Zr₆C₅O [C2/m, No. 12] by r²SCAN => interband part of Im ε(ω) at a photon energy of 3 eV 8.9, interband part of Im ε(ω) at a photon energy of 5 eV 10
LaCoHf₂N₄ [Cmcm, No. 63] by r²SCAN => number of electrons in occupied 5d states per Hf atom 2.1, occupied Hf 5d band center relative to the Fermi level -4.36 eV, number of electrons in occupied 2p states per N atom 4.1, occupied N 2p band center relative to the Fermi level -4.33 eV